monoclinic Mn₂SnS₆ [#12], nanosheet, 1L nanosheet by DFT-LDA (remark: doubtful: it includes the strain energy of another functional's geometry) → formation energy -0.56 eV/atom
Ca4Ag3Ge [R-3m], Si substituting for Ge, 1 in 4 by hybrid DFT (HSE06) → substitution energy 0.53 eV
trigonal Cs₂SiH₆ [#164], (112̄0) surface plane, film 8.6 angstroms in thickness by PBEsol+D3 (remark: doubtful: it includes the strain energy of another functional's geometry) → surface energy 0.43 J/m2
rhombohedral Pt₂PdSi₄ [#166], Au_{Pt}, substitution level 1/8 by N12 (remark: doubtful: it includes the strain energy of another functional's geometry) → substitution energy 1.94 eV
monoclinic Ni₃Fe [#8], neutral Cᵢ, 32 atoms per supercell by DFT (PBEsol) → density of states within about 0.4 eV of the Fermi level 1.060 states/eV per atom, spin polarisation near the Fermi level -54.81 %, net spin moment of the cell 33.69 μB, largest spin moment on one atom 2.659 μB
rhombohedral LiNi₂IO₆ [#146], neutral V_{Ni} (site 1 of 2), 40 atoms per supercell by DFT (r2SCAN) → net spin moment of the cell 0.000 μB, largest spin moment on one atom 1.715 μB
wurtzite GaN [P63mc], As substituting for Ga, 1 in 18 by SevenNet-l3i5 (machine-learned potential) → substitution energy 3.18 eV
rhombohedral Zn₅SSe₃Te [#160] by WC → theoretical smallest direct gap 0.190 eV